- HfNbZn$_6$ (P4/mmm, no. 123): SevenNet-l3i5 (machine-learned potential) (remark: without LO-TO splitting) maximum zone-center phonon frequency (no LO-TO splitting) 212 cm⁻¹